DFT results

Crystal & System & Method & Remark & Result \\
\hline
dehydrated amorphous SiO$_2$ with 1.4 free OH groups per nm² and strained, exposed Si atoms & (cyclopentadienyl)tris(dimethylamido)hafnium adsorbed, lateral cell area: 1.45 nm² & transition-state theory on HSE06-D3(BJ)//r2SCAN+rVV10 & not checked against measurements; one patch of a glass that a learned potential made; the adsorbed molecule has a nearly broken bond; the slab has a lower form & activation energy of non-dissociative desorption at 250 °C (Arrhenius) 3.39 eV; log10 of the first-order rate constant for molecular desorption in s⁻¹ at 150 °C -17.2; log10 of the first-order rate constant for molecular desorption in s⁻¹ at 250 °C -9.4; log10 of the first-order rate constant for molecular desorption in s⁻¹ at 350 °C -4.2; log10 of the first-order rate constant for molecular desorption in s⁻¹ at 450 °C -0.4 \\
low-density amorphous InGaZnO$_4$ (4.75 g/cm³) & O atom (bonded to 2 In and 2 Ga; 3.70 Å from the defect) at interstitial H (charge -1; as H on metal; nearest metals Ga at 1.5 Å, In at 3.0 Å, Ga at 3.2 Å, Ga at 3.4 Å and Ga at 3.5 Å) & r2SCAN meta-GGA & not checked against measurements; a learned potential made the glass; usually not the lowest form at this charge; without the cell's charged background, about 0.2 eV higher per unit of positive charge; with the core hole its sign may differ & ΔE$_B$(O 1s, initial state) with respect to the pristine-film O average -0.52 eV; initial-state O 1s core-level shift (CLS) from the same atom's binding energy in the pristine structure -0.15 eV \\